Calculated properties

trigonal Te(10-10) on a cubic RbCl(100) substrate
functional: r2SCAN+rVV10 with HSE06 band edges
valence band offset of Te with respect to RbCl: 2.77 eV
conduction band offset of Te with respect to RbCl: -3.11 eV

Pnma MoO3(100) on P4mm BaTiO3(210), fit 2
functional: r2SCAN+rVV10 with HSE06 band edges
valence band offset of MoO3 with respect to BaTiO3: -2.30 eV
conduction band offset of MoO3 with respect to BaTiO3: -2.38 eV

hexagonal CdS(11-20) on a tetragonal CuGaS2(101) substrate
functional: r2SCAN+rVV10 with HSE06 band edges
valence band offset of CdS with respect to CuGaS2: -0.844 eV
conduction band offset of CdS with respect to CuGaS2: -0.837 eV

C2/c Bi2Se3O10(100) on P2/c ScTaO4(110)
functional: r2SCAN+rVV10 with HSE06 band edges
valence band offset of Bi2Se3O10 with respect to ScTaO4: -0.800 eV
conduction band offset of Bi2Se3O10 with respect to ScTaO4: -1.90 eV

cubic ZnS(110) on a hexagonal MgTe(11-20) substrate
functional: r2SCAN+rVV10 with HSE06 band edges
valence band offset of ZnS with respect to MgTe: -0.580 eV
conduction band offset of ZnS with respect to MgTe: -0.289 eV

cubic NaCl(100) on a B1 LiF(100) substrate
functional: r2SCAN+rVV10 with HSE06 band edges
valence band offset of NaCl with respect to LiF: 2.48 eV
conduction band offset of NaCl with respect to LiF: -2.69 eV

tetragonal AlGaAs2(100) [zincblende (110)] on a tetragonal Ga2Te5(121) substrate
functional: r2SCAN+rVV10 with HSE06 band edges
valence band offset of AlGaAs2 with respect to Ga2Te5: -0.0702 eV
conduction band offset of AlGaAs2 with respect to Ga2Te5: 0.185 eV

Fm-3m GeTe(100) on P-6m2 InSe(0001), fit 2
functional: r2SCAN+rVV10 with HSE06 band edges
valence band offset of GeTe with respect to InSe: 1.34 eV
conduction band offset of GeTe with respect to InSe: 0.520 eV

matlockite-type CaHBr(001) on a B1 CdO(100) substrate
functional: r2SCAN+rVV10 with HSE06 band edges
valence band offset of CaHBr with respect to CdO: -1.93 eV
conduction band offset of CaHBr with respect to CdO: 2.35 eV

C2/c Bi2Se3O10(100) on Amm2 SrNb6O16(010)
functional: r2SCAN+rVV10 with HSE06 band edges
valence band offset of Bi2Se3O10 with respect to SrNb6O16: -1.20 eV
conduction band offset of Bi2Se3O10 with respect to SrNb6O16: 0.346 eV

cubic RuSi(110) on a cubic LiBr(110) substrate
functional: r2SCAN+rVV10 with HSE06 band edges
valence band offset of RuSi with respect to LiBr: 2.82 eV
conduction band offset of RuSi with respect to LiBr: -2.62 eV

hexagonal WSe2(0001) on an orthorhombic BaI2(001) substrate
functional: r2SCAN+rVV10 with HSE06 band edges
valence band offset of WSe2 with respect to BaI2: 0.447 eV
conduction band offset of WSe2 with respect to BaI2: -2.03 eV

I4/mmm Th2N2Te(102) on F-43m GaAs(100), fit 4
functional: r2SCAN+rVV10 with HSE06 band edges
valence band offset of Th2N2Te with respect to GaAs: -0.512 eV
conduction band offset of Th2N2Te with respect to GaAs: 0.228 eV

cubic MgTe2(100) on a tetragonal BaS3(001) substrate
functional: r2SCAN+rVV10 with HSE06 band edges
valence band offset of MgTe2 with respect to BaS3: 1.07 eV
conduction band offset of MgTe2 with respect to BaS3: 0.358 eV

monoclinic MgMoO4(110) on a cubic GaAs(110) substrate
functional: r2SCAN+rVV10 with HSE06 band edges
valence band offset of MgMoO4 with respect to GaAs: -3.12 eV
conduction band offset of MgMoO4 with respect to GaAs: 0.692 eV

I4/mcm AgAuF4(110) on I-42d CuInS2(110)
functional: r2SCAN+rVV10 with HSE06 band edges
valence band offset of AgAuF4 with respect to CuInS2: -0.915 eV
conduction band offset of AgAuF4 with respect to CuInS2: 0.198 eV

Cmc21 Rb2S3(100) on I-42d CuGaS2(110)
functional: r2SCAN+rVV10 with HSE06 band edges
valence band offset of Rb2S3 with respect to CuGaS2: -0.569 eV
conduction band offset of Rb2S3 with respect to CuGaS2: -0.357 eV

I4/mmm CsAuCl3(112) on F-43m InP(110)
functional: r2SCAN+rVV10 with HSE06 band edges
valence band offset of CsAuCl3 with respect to InP: -0.881 eV
conduction band offset of CsAuCl3 with respect to InP: -1.42 eV

tetragonal KrF2(101) on a ferroelectric orthorhombic HfO2(100) substrate
functional: r2SCAN+rVV10 with HSE06 band edges
valence band offset of KrF2 with respect to HfO2: -2.16 eV
conduction band offset of KrF2 with respect to HfO2: -3.55 eV

cubic BAs(110) on a cubic GeTe(110) substrate
functional: r2SCAN+rVV10 with HSE06 band edges
valence band offset of BAs with respect to GeTe: -0.480 eV
conduction band offset of BAs with respect to GeTe: 0.993 eV

I-42m Cu2CdSiTe4(110) on R-3m RbHoS2(10-14)
functional: r2SCAN+rVV10 with HSE06 band edges
remark: 4f levels left out
valence band offset of Cu2CdSiTe4 with respect to RbHoS2: 0.384 eV
conduction band offset of Cu2CdSiTe4 with respect to RbHoS2: -1.63 eV

Pnma SrCO3(001) on Pn-3m Cu2O(111)
functional: r2SCAN+rVV10 with HSE06 band edges
valence band offset of SrCO3 with respect to Cu2O: -3.06 eV
conduction band offset of SrCO3 with respect to Cu2O: 1.39 eV

monoclinic ZrS3(001) on a cubic ScNiSb(110) substrate, fit 2
functional: r2SCAN+rVV10 with HSE06 band edges
valence band offset of ZrS3 with respect to ScNiSb: -2.03 eV
conduction band offset of ZrS3 with respect to ScNiSb: -0.422 eV

rhombohedral Al2O3(01-12) on an orthorhombic SrSi6N8(010) substrate, fit 2
functional: r2SCAN+rVV10 with HSE06 band edges
valence band offset of Al2O3 with respect to SrSi6N8: -2.84 eV
conduction band offset of Al2O3 with respect to SrSi6N8: 0.914 eV